| Crystal | Case | Method | Remark | Result |
|---|---|---|---|---|
| a free-standing (010) film of 6 cation layers cut from polar orthorhombic (Pca21) Hf0.5Zr0.5O2 | polar axis c, Hf and Zr in alternate planes, 2×1 cell, bare, doped with 2 La for Hf and 1 O vacancy per 53 Å² cell, dopants in the outermost cation layer | one-shot HSE06 on r²SCAN+rVV10 orbitals and geometries | not checked against measurements; includes a lasting rearrangement of the host | La dopant formation energy with hexagonal La2O3 as source and monoclinic HfO2 as sink -0.563 eV per La |
| slab model of the tetragonal ZrO2 (101) surface (P42/nmc, free-standing, 6 cation layers) | unpassivated, 1 substitutional La on Zr and 1 F on O per 45 Å² cell in cation layer 2 from the surface, orientation indexed to a = 3.6 Å, b = 3.6 Å, c = 5.2 Å | LDA on r²SCAN+rVV10 geometries | not checked against measurements | ΔE_sol for host + hexagonal La2O3 + HF → La-doped host + monoclinic ZrO2 + H2O -1.289 eV per La; change in vacuum-level offset upon doping (face nearer the dopants minus far face) 0.26 eV |